DFT results

* the reaction Ru(dmbd)* → Ru(CH3C(CH2)C(CH2)CH2)* + H* on Ru(10-15), dmbd: 2,3-dimethylbutadiene: r²SCAN+rVV10//rev-vdW-DF2 (remark: this method puts whole depositions too far uphill) reaction energy with each species adsorbed separately -0.65 eV
* the reaction HN(CH3)2* → N(CH3)2* + H* on Mo(110): optB88-vdW//rev-vdW-DF2 (remark: not checked against measurements) reaction energy with each species adsorbed separately -0.72 eV
* elementary step CH₂CHC(O)CHCHC* + * → CH₂CHC(O)CHCC* + H* on Rh(211): optB88-vdW//rev-vdW-DF2 (remark: not checked against measurements) reaction energy with each species adsorbed separately 0.26 eV
* non-crystalline SiO₂ with 4.1 surface OH groups per square nanometer, reaction O-[C6H15Si]* + MoO2Cl2 → O-MoOCl2(O[C6H15Si])* at a full inhibitor layer of butyl(dimethylamino)dimethylsilane (bound by SiMe2(nBu)(NMe2) + H* → SiC6H15* + C2H7N; 2.1 per nm²), less one molecule per cell,, 1.45 nm² periodic slab model: optB88-vdW//r²SCAN+rVV10 (remark: not checked against measurements; one patch of a glass that a learned potential made; the slab has a lower form) reaction energy to the adsorbed products, relative to the separated reactants -0.62 eV
* bond scission in adsorbed CH₃CHC yielding CH₂CHC* + H* on the Ni/Si termination of NiSi(010) (Miller indices for b < a < c): r²SCAN+rVV10//rev-vdW-DF2 (remark: not checked against measurements) reaction energy with each species adsorbed separately -0.41 eV